Crystal  Case  Functional  Remark  Energy of formation [eV]
tetragonal Heusler SnRh₂Fe  V_{Fe}⁰ defect, 32-atom cell, μi = μi(pure element)  MS-B86bl  doubtful: it includes the strain energy of another functional's geometry  0.84